formula  space group  case  method  remark  result
SiC  P6$_{3}$mc, #186  one Ti atom replacing one Si atom at the (4,2)-type single Shockley SF on (0001), 6H polytype, Zhdanov numbers counted towards the Si face, charge 0  r2SCAN  not checked against measurements  E$_{seg}$ at the site nearest the fault plane, negative for binding 0.081 eV; E$_{seg}$ at the most stable site near the fault, negative for binding -0.006 eV
methylated a-SiO$_{2}$ representing SiOCH, with surface densities of 2.8 nm⁻² for Si-CH$_{3}$ and 1.4 nm⁻² for OH  -  reaction O-H* + Ru(EtCp)2 → O-Ru(EtCp)* + EtCpH (Ru(EtCp)2 = bis(ethylcyclopentadienyl)ruthenium) at a full inhibitor layer of (dimethylamino)trimethylsilane (bound by SiMe3(NMe2) + H* → SiC3H9* + C2H7N; 0.7 per nm²), 1.45 nm² cell, gas at 10 Pa  transition-state theory on r2SCAN+rVV10  not checked against measurements; one patch of a glass that a learned potential made; the slab may have a lower form; with estimated vibrations  log10 of the net rate per site in s⁻¹ at 150 °C, ignoring competing reactions -24.7; log10 of the net rate per site in s⁻¹ at 250 °C, ignoring competing reactions -19.2; log10 of the net rate per site in s⁻¹ at 350 °C, ignoring competing reactions -15.6
lone scandium atom on a free-standing one-layer 1H-WS$_{2}$ membrane with one missing S atom in the top face  -  -  rev-vdW-DF2 on r2SCAN+rVV10 geometries  not checked against measurements  activation energy for passing through the sheet from above, starting from the landing site 6.35 eV; E$_{b}$(bottom→top) through the sheet, referenced to the landing site 4.03 eV
clean Au(111)  -  ordered monolayer of the thiol C8H18S (R-SH → RS* + ½ H2, R = octyl), 3.92 molecules per nm², 2 per cell  BEEF-vdW on rev-vdW-DF2 geometries  this kind of calculation missed its lab check; without the metal adatoms that real thiolates bind; such changes were mostly too negative; without the herringbone reconstruction  overlayer-induced change in work function ΔW -1.17 eV
substitutional I at a site 3.1 Å below the W(100) surface  -  -  r2SCAN+rVV10 on rescaled rev-vdW-DF2 geometries  the same calculation in rev-vdW-DF2 missed its lab check on pure metals  substitution energy ΔE$_{sub}$ (I source: HI gas minus 0.5 H$_{2}$, W sink: solid W) 5.16 eV; impurity segregation energy, E(this site) − E(same site type 4.6 Å deep) -0.62 eV
T-phase (P42/nmc) HfO$_{2}$ (110) film with 6 layers of metal ions and vacuum on both sides  -  indexed on a 3.6 × 3.6 × 5.2 Å cell, 1×2 cell, bare, held to its symmetry  r2SCAN+rVV10  not checked against measurements; keeps its phase only while its symmetry is held  avg. cation Bader charge, cation layer no. 1 from surface, avg. of both faces 2.58 e; avg. cation Bader charge, cation layer no. 2 from surface, avg. of both faces 2.65 e; avg. cation Bader charge, cation layer no. 3 from surface, avg. of both faces 2.67 e
amorphous indium zinc oxide with an atomic In:Zn ratio of 2:1  -  O atom (bonded to 3 In and 1 Zn at 2.06 to 2.17 Å), defect-free, quenched sample 1  r2SCAN with semicore states  such values missed their lab check; a learned potential made the glass  ¹⁷O quadrupole coupling constant (C_Q) 0.93 MHz
SiO$_{2}$ on (110) silicon  -  Si atom (bonded to 3 O at 1.63 to 1.64 Å and 1 Si at 2.38 Å; 1.4 Å from the defect's centre; 5.4 Å into the amorphous SiO2 from the interface) at an O vacancy (charge 0; 4.7 Å into the amorphous SiO2 from the interface) in a stack  r2SCAN ΔSCF on HSE06 geometries  atoms' shifts narrowly missed their lab check; one small model of the interface; the frozen core made Si's shifts 12% too large in test molecules  Si 2p core-level shift relative to the same atom in the defect-free structure -0.77 eV
Co$_{2}$(CO)$_{8}$/CoSi$_{2}$(111) adsorption system, bare substrate with Si-Co-Si trilayer termination  -  coverage 0.91 per nm², intact  vdW-DF2  at best metastable, as a reacted form is lower in r2SCAN+rVV10  shortest C_ads–Co_surf bond distance 1.90 angstrom
planar-constrained hexagonal h-AlN with 4.17% of the cations replaced by Mg and 4.17% by Si  -  stress-free, one quasi-random Al44Mg2Si2N48 cell  r2SCAN+rVV10  -  effective coordination number around Al 4.7; average bond distance of Al to its bonded neighbors 1.945 angstrom; effective coordination number around Mg 4.9; average bond distance of Mg to its bonded neighbors 2.053 angstrom; effective coordination number around Si 4.6; average bond distance of Si to its bonded neighbors 1.843 angstrom
aluminum-doped HfO$_{2}$ in the polar Pca2_1 phase, Al on 6.25% of cation sites with compensating V_O on 1.56% of O sites  -  stress-free, one quasi-random Hf30Al2O63 cell, single domain, axis 1 the long one and 3 along the polarization as counted from fluorite  r2SCAN+rVV10  not checked against measurements  e33 -1.47 C/m2; e31 -1.97 C/m2; e32 -1.64 C/m2; e15 -0.38 C/m2; e24 0.84 C/m2
gaseous [FeI2]2  -  -  PBE0-D3(BJ)  a ground state's spin is unsure  smallest Fe-I interatomic distance, central atom to ligand 2.467 angstrom; upper end of the range of central Fe to ligand I distances 2.624 angstrom; q(Fe) of the central atom, IAO 0.99 e; QTAIM charge on the central Fe 0.97 e; M···M distance (M = central atom) 3.167 angstrom
trigonal Te  P3$_{1}$21, #152  substitutional O  r2SCAN+rVV10 with HSE06 band edges  an unsure finite-size correction; a charge may not be stable; spin-orbit coupling matters here, and is left out; this method missed its lab check  (2−/0) transition level above the valence band 0.46 eV; (2−/0) transition level below the conduction band 0.15 eV
threefold-coordinated Ga with a dangling bond, bonded to two As and one O, near the interface of Al$_{2}$O$_{3}$ on the Ga-terminated GaAs(001) surface  -  0.8 Å into the GaAs from interface 1, the upper cation-terminated (001) face of GaAs against Al2O3, total charge +1, reaction: Ga-H + H on an anion → bare Ga + H2  HSE06 + transition-state theory with a kT/h prefactor  one path at one site in one model; not checked against measurements  common logarithm of the forward rate coefficient in s⁻¹, with zero-point correction, at 125 °C 4.3; common logarithm of the forward rate coefficient in s⁻¹, with zero-point correction, at 400 °C 8.1
initially bare NiAl(110), after adsorbing 17.3 O per nm²  -  0.92 nm² cell  r2SCAN+rVV10  a rebuilt layer, which a real surface needn't reach; r2SCAN+rVV10's magnetism here may be an artefact  ⟨q$_{Bader}$⟩ before modification, lifted surface Al bonded to 2 added O 2.00 e; final mean Bader charge on lifted surface Al with 2 bonds to added O 2.23 e; mean intact Al–Ni back-bond length prior to modification for a raised surface Al atom that binds 2 added O 2.443 angstrom; ⟨d(Al–Ni)⟩ after modification (unbroken back bonds, lifted surface Al bound to 2 added O) 2.325 angstrom
wurtzite ZnO  P6$_{3}$mc, #186  Cu-Li pair (Cu$_{\mathrm{Zn}}$–Li$_{\mathrm{i}}$), in its lowest form at each charge  r2SCAN  not checked against measurements  relaxation volume in charge state 0 8.1 Å3; slope of the defect formation energy versus biaxial strain in the (001) plane (tensile positive) for charge state 0 -44 meV/%; strain derivative of the defect formation energy for uniaxial stress along [100] (tensile strain positive), charge state 0, minimum over defect orientations -16 meV/%; maximum ∂E$_{form}$/∂ε over orientations, uniaxial tension along [100] with lateral relaxation, charge state 0 -3 meV/%
ScGe2  Cmcm  -  LAK  not checked against measurements  G/A (ballistic) across (001) 0.697 ×10¹⁵ S/m²; G/A (ballistic) across (100) 0.595 ×10¹⁵ S/m²; G/A (ballistic) across (010) 0.440 ×10¹⁵ S/m²; G/A (ballistic) across (110) 0.588 ×10¹⁵ S/m²; G/A (ballistic) across (101) 0.625 ×10¹⁵ S/m²; G/A (ballistic) across (011) 0.693 ×10¹⁵ S/m²
clean GaN(10$\bar{1}$0)  -  C atom (in C4H12NSi; bonded to 3 H and Si; one of 2 alike) of reacted SiMe3(NMe2) (split into C4H12NSi (on Ga and N) and CH3 (on Ga)), coverage 1.01 per nm²  r2SCAN+rVV10  other products may be lower  bond distance R(C–H) 1.09 angstrom; bond distance R(C–Si) 1.86 angstrom; height z (z = 0 at the top heavy atom of the adsorbate-free surface) 2.8 angstrom
a-InGaZnO$_{4}$ at a low density of 5.24 g/cm³  -  O atom (bonded to 1 In and 2 Ga at 1.85 to 2.20 Å), defect-free, quenched sample 1  LAK on r2SCAN geometries  such values missed their lab check; a learned potential made the glass  ¹⁷O quadrupole coupling constant (C_Q) 5.10 MHz
aqueous cleavage of the Sn-O bond of Sn(OH)3-OSn(OH)2CH3 (a cluster model of a tin-oxo resist) by H2O2 (keeping its O-O bond)  -  3 further explicit waters, etchant at 1 mol/L, a path on which the metal first binds the new group  PBE0-D3(BJ)/SMD//B3LYP-D4  this method missed its lab check; rough, as its top isn't a saddle; the metal has fewer neighbors than in many solids, so may react far more easily than its film; the metal may hold too few waters; ωB97M-V's barriers on metals are below measured ones; forms with a further bridge, which can be much lower, were left out  Gibbs energy of activation at 25 °C taken as the largest increase from the reactants or any preceding minimum 41.1 kJ/mol; log₁₀(k$_{TST}$/s⁻¹) per bond (25 °C, [etchant] = 1 M) 5.6
dissociation of gaseous SiN into Si and N atoms  -  parent molecule: silicon mononitride  ωB97M-V//ωB97X-D3(BJ)  not checked against measurements  D_0 4.58 eV
O vacancy near the interface of monoclinic HfO$_{2}$(001) on amorphous SiO$_{2}$  -  2.2 Å into the amorphous SiO2 from interface 1, total charge +1, reaction: among the atoms of Si-H-Si, a step that breaks Hf-O, Hf-O, Si-O, Si-O and Si-H and forms Si-Si and O-H  HISS + transition-state theory with a kT/h prefactor  one path at one site in one model; a more direct path may be much lower; may include a change elsewhere in the stack; the products have a lower arrangement; not checked against measurements  log10 of the ZPE-corrected reverse rate constant in s⁻¹ at 125 °C -3.0; log10 of the ZPE-corrected reverse rate constant in s⁻¹ at 400 °C 3.7
isolated neutral Ga–Xe atom pair  -  lowest electronic state found, head-on collision, by centre-of-mass energy  scalar-relativistic CCSD(T)  not checked against measurements  closest-approach distance at 1 eV 2.515 angstrom; closest-approach distance at 3 eV 2.178 angstrom; closest-approach distance at 10 eV 1.807 angstrom; closest-approach distance at 30 eV 1.484 angstrom; closest-approach distance at 100 eV 1.154 angstrom; closest-approach distance at 300 eV 0.901 angstrom
alpha-Ge  -  Si at an interstitial site, neutral  r2SCAN + T-matrix and Boltzmann transport  this method missed its lab check  κ$_{L}$ at 300 K with 1 × 10¹⁷ defects/cm³ 60.2 W/m-K; lattice thermal conductivity (LTC) with 1 × 10^18 defects/cm^3 at T = 300 K 59.0 W/m-K; phonon thermal conductivity at 300 K and a defect density of 1 × 10¹⁹ cm⁻³ 51.0 W/m-K; lattice heat conductivity for 1 × 10²⁰ defects per cubic centimetre at 300 K 29.9 W/m-K; κ$_{ph}$ (T = 300 K, n$_{def}$ = 1 × 10²¹ cm⁻³) 11.2 W/m-K
Cu$_{2}$O(100) with 5.6×10¹⁴ cm⁻² bridging OH (copper native oxide model)  -  reaction Hf(NMe2)4 → Hf(NMe2)3* + NMe2* (Hf(NMe2)4 = tetrakis(dimethylamido)hafnium) at a full inhibitor layer of bis(dimethylamino)dimethylsilane (bound by SiMe2(NMe2)2 + H* → SiC4H12N* + C2H7N; 1.4 per nm²), less one molecule per cell,, 1.43 nm² cell, gas at 10 Pa  transition-state theory on HSE06-D3(BJ)//r2SCAN+rVV10  not checked against measurements; from a constrained structure, not a true saddle; in the adsorbed product the ligand only bridges to the surface; the product can fall back, so it assumes a further step that takes 1 s; with estimated vibrations  log10 of the net rate per site in s⁻¹ at 150 °C, ignoring competing reactions -1.9; log10 of the net rate per site in s⁻¹ at 250 °C, ignoring competing reactions -4.8; log10 of the net rate per site in s⁻¹ at 350 °C, ignoring competing reactions -7.0
single Ti atom on free-standing monolayer 1H-MoTe$_{2}$ with one Te of the top layer substituted by O  -  where it lands from below  r2SCAN+rVV10  -  Bader effective charge of Ti, positive for electron loss 1.27 e; m$_{Hirshfeld}$(Ti) 0.08 μ_B; net spin moment 2 μ_B; minimum Ti–Mo distance 2.52 angstrom; minimum Ti–Te distance 2.55 angstrom
MoO2Cl2 adsorbed on fluorinated rutile SnO2(110), with 4.7 terminal F and 4.7 bridging F per nm²  -  coverage 0.78 per nm², intact  r2SCAN+rVV10  not checked against measurements; depends on the slab's thickness; at best metastable, as a reacted form is lower in r2SCAN+rVV10  energy of adsorption, negative when adsorption is favorable -0.73 eV
non-crystalline In–Ga–Zn oxide with [In]:[Ga]:[Zn] = 2:1:1  -  O atom (bonded to 2 In and 2 Zn; 2.68 Å from the defect) at an O vacancy holding one H (charge +1; as H on metal; the missing O was bonded to 1 In, 1 Ga and 2 Zn; nearest metals In at 1.9 Å, Zn at 2.0 Å, Zn at 2.1 Å, Ga at 2.2 Å and Ga at 3.6 Å)  LAK on r2SCAN geometries  such values missed their lab check; a learned potential made the glass  ¹⁷O quadrupole coupling constant (C_Q) -2.20 MHz
amorphous indium gallium oxide with an atomic In:Ga ratio of 3:1  -  H atom (neighbours Ga at 1.53 Å (which has 3 O); nearest O at 2.42 and 2.52 Å) at an O vacancy holding two H (charge 0; as two H on metals; the missing O was bonded to 1 In and 2 Ga; nearest metals Ga at 1.8 Å, In at 2.2 Å, Ga at 2.5 Å, Ga at 2.9 Å and Ga at 3.5 Å)  r2SCAN  such values missed their lab check, which had only other elements; a learned potential made the glass  quadrupolar coupling C_Q(²H) 0.079 MHz; EFG asymmetry parameter η 0.06
amorphous indium zinc oxide with an atomic In:Zn ratio of 1:3  -  Zn atom (neighbours O at 1.83, 1.84 and 2.00 Å; nearest metal Zn at 2.94 Å; 2.37 Å from the defect) at an O vacancy (charge +2; the missing O was bonded to 4 Zn; nearest metals Zn at 2.4 Å, Zn at 2.5 Å, Zn at 2.6 Å, Zn at 2.6 Å and Zn at 3.3 Å)  LAK ΔSCF on r2SCAN geometries  not checked against measurements; a learned potential made the glass; includes a lasting rearrangement of the glass; without the cell's charged background, about 0.2 eV higher per unit of positive charge  Zn 2p XPS binding energy shift vs. the mean over Zn atoms in the defect-free film 0.48 eV
CdTe  F$\bar{4}$3m, #216  1/6[11$\bar{2}$](111) slip, in the glide set, under 2% compressive biaxial strain in the plane  LDA on r2SCAN geometries  not checked against measurements  γ$_{usf}$ with in-plane atomic positions held fixed and relaxation along the plane normal 636 mJ/m²; generalised stacking fault energy at complete slip, with relaxation restricted to the normal direction 13.7 mJ/m²
gas-phase reaction V(CF3)4 → V(CF3)3 + CF3  -  -  a collision-limit estimate on ωB97M-V//PBE0-D3(BJ)  not checked against measurements; the functionals disagree widely; a species has a lower, rearranged form  log10 of an upper bound on the high-pressure rate constant in s⁻¹ at 200 °C -3.1; log10 of an upper bound on the high-pressure rate constant in s⁻¹ at 300 °C 1.0; log10 of an upper bound on the high-pressure rate constant in s⁻¹ at 400 °C 3.9